With r²SCAN, we obtain for AlClH₄Na₂O₄ (#129) an abs(CQ) for Al of 1.11 MHz, a highest Al NQR frequency of 0.334 MHz, a principal component of the electric field gradient at the oxygen site of 12.2 ×10²¹ V/m², a η of the EFG at O of 0.31, an abs(CQ) for O of 7.53 MHz and a highest O NQR frequency of 2.22 MHz.
With r²SCAN+U+rVV10, we obtain for V3Br7Cl (P3m1) an abs(CQ) for Cl of 7.11 MHz and a highest Cl NQR frequency of 3.56 MHz.
Calculations on Br₆DyPbTl (#163) with r²SCAN+rVV10 yield an abs(CQ) for Br of 85.1 MHz and a highest Br NQR frequency of 43.0 MHz.
With r²SCAN, we obtain for Au₂CaPd (#123) an abs(CQ) for Pd of 87.5 MHz and a highest Pd NQR frequency of 26.3 MHz.
Calculations on MnGa2AlSe6 (C2/c) with r²SCAN yield an abs(CQ) for Ga of 10.4 MHz, a highest Ga NQR frequency of 5.92 MHz, a principal component of the electric field gradient at the aluminum site of -1.36 ×10²¹ V/m², a η of the EFG at Al of 0.06, an abs(CQ) for Al of 4.81 MHz and a highest Al NQR frequency of 1.44 MHz.
Calculations on As₂CoSc₂ (#194) with r²SCAN yield an abs(CQ) for Co of 120 MHz and a highest Co NQR frequency of 25.8 MHz.
Calculations on B₂Be₂CaFKO₆ (#163) with r²SCAN yield an abs(CQ) for Ca of 2.79 MHz, a highest Ca NQR frequency of 0.599 MHz, a principal component of the electric field gradient at the beryllium site of 0.54 ×10²¹ V/m², a η of the EFG at Be of 0.00, an abs(CQ) for Be of 0.689 MHz and a highest Be NQR frequency of 0.345 MHz.
With r²SCAN, we obtain for LaIrPd (Imma) an abs(CQ) for Pd of 204 MHz and a highest Pd NQR frequency of 60.9 MHz.
With r²SCAN, we obtain for SrMgAu (P4/nmm) an abs(CQ) for Mg of 0.791 MHz and a highest Mg NQR frequency of 0.237 MHz.
With r²SCAN+rVV10, we obtain for Cu₂GaInTe₄ (#121) an abs(CQ) for In of 15.7 MHz, a highest In NQR frequency of 2.62 MHz, a principal component of the electric field gradient at the gallium site of -0.82 ×10²¹ V/m², a η of the EFG at Ga of 0.00, an abs(CQ) for Ga of 3.41 MHz and a highest Ga NQR frequency of 1.70 MHz.
Calculations on BaBi₂MgSc (#119) with r²SCAN+rVV10 yield an abs(CQ) for Sc of 1.69 MHz, a highest Sc NQR frequency of 0.360 MHz, a principal component of the electric field gradient at the magnesium site of 0.94 ×10²¹ V/m², a η of the EFG at Mg of 0.02, an abs(CQ) for Mg of 4.53 MHz and a highest Mg NQR frequency of 1.36 MHz.
With r²SCAN, we obtain for MgPd6Al8 (R-3) an abs(CQ) for Pd of 51.5 MHz and a highest Pd NQR frequency of 15.4 MHz.
With r²SCAN, we obtain for CuNi₂Zn (#123) an abs(CQ) for Cu of 11.1 MHz, a highest Cu NQR frequency of 5.55 MHz, a principal component of the electric field gradient at the zinc site of -0.90 ×10²¹ V/m², a η of the EFG at Zn of 0.00, an abs(CQ) for Zn of 2.66 MHz and a highest Zn NQR frequency of 0.797 MHz.
Calculations on Al₃Cu₂FeHfZr₂ (#38) with r²SCAN yield an abs(CQ) for Cu of 23.7 MHz and a highest Cu NQR frequency of 12.0 MHz.
Calculations on cubic double perovskite CoFeLa₂O₆ with r²SCAN+U yield an abs(CQ) for Co of 0.727 MHz, a highest Co NQR frequency of 0.156 MHz, a principal component of the electric field gradient at the iron site of 0.006 ×10²¹ V/m², a η of the EFG at Fe of 0.00, a principal component of the electric field gradient at the oxygen site of 6.10 ×10²¹ V/m² and a η of the EFG at O of 0.00.
Calculations on Cl₆MnNaTl₃ (#167) with r²SCAN+U+rVV10 yield an abs(CQ) for Cl of 8.18 MHz and a highest Cl NQR frequency of 4.09 MHz.